{"formula": "a-In–Ga–Zn–O with cation ratio In:Ga:Zn = 1:2:1", "case": "O atom (bonded to 2 Ga and 2 Zn at 1.86 to 2.17 Å), quenched sample no. 7, free of defects", "xc": "r2SCAN meta-GGA", "remark": "such values missed their lab check; a learned potential made the glass; the sign means little, as η is near 1", "nuclear quadrupole coupling constant C_Q of ¹⁷O [MHz]": 1.05, "EFG asymmetry parameter η": 0.99}
{"formula": "non-crystalline In-Zn oxide of metal composition In:Zn = 1:5", "case": "O atom (bonded to 1 In and 3 Zn; 3.10 Å from the defect) at an O vacancy holding one H (charge +1; as H on metal; the missing O was bonded to 1 In and 3 Zn; nearest metals Zn at 2.1 Å, Zn at 2.2 Å, Zn at 2.4 Å, In at 2.4 Å and Zn at 3.1 Å)", "xc": "r2SCAN meta-GGA", "remark": "such values missed their lab check; a learned potential made the glass", "nuclear quadrupole coupling constant C_Q of ¹⁷O [MHz]": -3.05, "EFG asymmetry parameter η": 0.86}